ordered Ga₀.₂Al₀.₈As (Imm2, #44), +1% uniaxial strain along [001], other dimensions held | HSE06@PBE | calculated band gap 2.0 eV
Pt2Pd3Ge2Si3 (P3m1), at 5 GPa | DFT (r2SCAN) | calculated band gap 0.0 eV
ordered Si₀.₁₂₅Ge₀.₈₇₅ (Pmm2, #25), +2.25% shear strain between [100] and [010] | DFT (r2SCAN) | calculated band gap 0.4 eV
TiO₂ (Pca2₁, #29), on the lattice of ZrO2 | r2SCANh | calculated band gap 3.3 eV; vs expt.: unstrained TiO2 (anatase, I41/amd): band gap = 3.2 eV (bulk)
Mo4SSe7 (P3m1), +2% biaxial strain in the (0001) plane | HSE06@PBE | calculated band gap 0.7 eV
ordered WS₁.₅Se₀.₅ (P3m1, #156), +1% biaxial strain in the (0001) plane, other dimensions held | LDA (VWN) | calculated band gap 0.8 eV
MoSe₂, ultrathin sheet, +0.5% uniaxial strain along a shortest lattice vector | HSE03 | calculated band gap 1.7 eV
Au₂MgSnTe₄ (I4̄2m, #121), at 1 GPa | DFT (PBE) | calculated band gap 0.0 eV